Calculated properties

formula	case	theory	defect formation energy at mid-gap [eV]
B-Ta₂O₅	Ge_Ta, in the growth that favours it most	r2SCAN with HSE06 band edges	1.03